First-principles data

According to vdW-DF3-opt2, Al$_{5}$C$_{3}$N (#186) (ε_[11$\bar{2}$0] = +0.5%, uniaxial) has an E(ε) − E(0) of 0.238 meV/atom and a uniaxial tensile stress (negative in compression) of 1.402 GPa.